Simulation summary

We ran DFT-LDA on polar orthorhombic (Pca21) Hf0.5Zr0.5O2 with N on 3.12% of the anion sites and compensating vacancies on 1.56% of the O sites ((001) film at +2% biaxial strain, one quasi-random Hf16Zr16O61N2 cell, single domain, axis 1 the long one and 3 along the polarization as counted from fluorite) (remark: not checked against measurements) and found that its elastic constant C44 is 83 GPa, its elastic constant C55 is 80 GPa and its elastic constant C66 is 108 GPa.

We ran r²SCAN+rVV10 on bis(ethylcyclopentadienyl)ruthenium adsorbed on a full inhibitor layer of acetylacetone (enol) (bound by Hacac → C5H7O2* + ½ H2; 2.7 per nm²) on bare Co(0001) surface (1.47 nm² cell) (remark: not checked against measurements) and found that its molecular adsorption energy (negative if bound) is -0.78 eV.